Within HSE06 hybrid DFT, ScY3Ga2N6 (No. 156) (fixed ScIn3Ga2N6 cell) is found to have an average nearest-neighbor distance of 2.007 Å and an average nearest-neighbor distance at the 4-coordinate Y site of 2.154 Å.
Ag2CuAl3 (P3m1) was studied in r2SCAN meta-GGA, where its lattice parameter a equals 2.873 Å, its unit-cell edge length c equals 13.01 Å, its density ρ equals 6.434 g/cm^3 and its average nearest-neighbor distance equals 2.662 Å.
Within CHGNet 0.3.0 (machine-learned potential), ZnPd2Cu (Fm-3m) is found to have a lowest zone-centre optic mode frequency (negative when imaginary) of 113.3 1/cm.
Ti3Si (No. 223) (fixed V3Si cell) was studied in DFT-LDA, where its DOS within ~0.2 eV of EF equals 1.139 states/eV per atom.
Within HSE06 hybrid DFT, BeCd3Se4 (I-42m) (remark: without LO-TO splitting) is found to have an ω_max(Γ) of 450 1/cm.
Within r2SCAN+D3(BJ), In3AlS6 (Cm) is found to have a volume per atom of 22.4 Å^3/atom.
Zr2GaC MAX phase was studied in SevenNet-0 (machine-learned potential), where its bulk modulus B0 equals 120 GPa.
SrPt3P (No. 99) was studied in r2SCAN meta-GGA, where its ρ0λ along c equals 10.29 10⁻¹⁶ Ω m².
Within MACE-MPA-0 (machine-learned potential), TiNbAu (No. 129) (+1.6% [100] uniaxial strain) (remark: without LO-TO splitting) is found to have an ω_max(Γ) of 226 1/cm.
Cr3WSb8 (No. 89) ((110) in-plane biaxial strain of -3.6%) was studied in r2SCAN meta-GGA, where its magnetization M equals 0.78 μ_B/atom.
WMo2Cr (No. 216) ((001) in-plane biaxial strain of -1.5%) was studied in DFT (PBEsol), where its strain energy equals 12.11 meV atom⁻¹ and its mean in-plane normal stress in the tension-positive convention equals -8.831 GPa.
Ca2AuBi (No. 225) was studied in r2SCAN meta-GGA, where its volume per atom equals 27.3 Å^3/atom.
Within DFT (PBEsol), MgBe2F6 (No. 162) is found to have an electron band mass of 0.59 m_e.
LaNiAl3 (No. 107) was studied in SOGGA, where its volume per atom equals 18.7 Å^3/atom.
Within r2SCAN meta-GGA, tetragonal zircon BiVO4 (I41/amd) is found to have a computed Eg of 2.84 eV.
Within HSE06 hybrid DFT, Lu2AsBi (No. 166) ((0001) in-plane biaxial strain of +2.4%) is found to have a lowest zone-centre optic mode frequency (negative when imaginary) of 79.75 1/cm.
CuAl2AsSe2 (No. 119) was studied in DFT (PBEsol), where its mh* (harmonic average over directions) equals 0.306 m_e, its GH equals 31.72 GPa, its E_Hill equals 83.12 GPa, its second-order elastic constant C11 equals 126.2 GPa and its second-order elastic constant C12 equals 35.51 GPa.
Within HSE06 hybrid DFT, Sn3Ge2Pb7 (Cm) is found to have a computed Eg of 0.00 eV.
InGaAl2SbAs3 (Cm) was studied in TASK, where its electron band mass equals 0.10 m_e.
ordered Ta1.5Nb0.5Mo (No. 123) was studied in DFT-LDA, where its E_f equals -0.13 eV/atom.
Zr2Si (dizirconium silicide) (No. 140) ((001) in-plane biaxial strain of +0.8%) was studied in r2SCAN meta-GGA, where its lowest zone-centre optic mode frequency (negative when imaginary) equals 148.8 1/cm.
Within r2SCAN meta-GGA, LuNbS4 (No. 88) is found to have a density ρ of 4.957 g/cm^3, an average nearest-neighbor distance of 2.380 Å, a lattice parameter a of 6.227 Å, a unit-cell edge length c of 13.69 Å and an avg. distance from Lu to its 8 NNs of 2.815 Å.
CaZr2Pt2 (No. 139) was studied in HSE06 hybrid DFT, where its bulk modulus B0 equals 115 GPa.
Within r2SCAN meta-GGA, IrB2 (P63/mmc) is found to have a DOS within ~0.2 eV of EF of 0.356 states/eV per atom, a free-carrier plasma energy averaged over all directions of 6.061 eV, an intraband plasma frequency ωp (E ∥ ab) of 5.129 eV, an intraband plasma frequency ωp (E ∥ c) of 7.589 eV, a direction-averaged ρλ of 8.669 10⁻¹⁶ Ω m² and an ab-plane ρ × λ of 12.17 10⁻¹⁶ Ω m².
Within HSE06 hybrid DFT, Pb3MgPtTe5 (No. 160) is found to have a computed Eg of 0.00 eV.
Y3FeSb (No. 221) was studied in HSEsol, where its volume per atom equals 25.2 Å^3/atom.
BaSrGa4 (P6/mmm) was studied in SCAN, where its DOS within ~0.2 eV of EF equals 0.469 states/eV per atom.
AgVF6 (C2/m) (-1% uniaxial strain along [010]) was studied in DFT (PBEsol) (remark: without LO-TO splitting), where its ω_max(Γ) equals 621 1/cm.
V5Pt (No. 65) was studied in r2SCAN meta-GGA, where its DOS within ~0.2 eV of EF equals 0.804 states/eV per atom, its free-carrier plasma energy averaged over all directions equals 4.587 eV and its direction-averaged ρλ equals 9.206 10⁻¹⁶ Ω m².
LiAuP2 (C2/m) was studied in r2SCAN+rVV10, where its electron band mass equals 0.21 m_e.
Ba3CaRu2O9 (No. 164) was studied in HSE06 hybrid DFT, where its E_f equals -1.98 eV/atom.
LaZn4Ag2 (No. 139) was studied in r2SCAN meta-GGA, where its basal-plane resistivity due to electron-phonon scattering at room temperature equals 24.48 μΩ cm, its phonon-limited electrical resistivity ρc at room temperature equals 16.33 μΩ cm, its λep equals 0.428 and its electron MFP at room temperature equals 8.169 nm.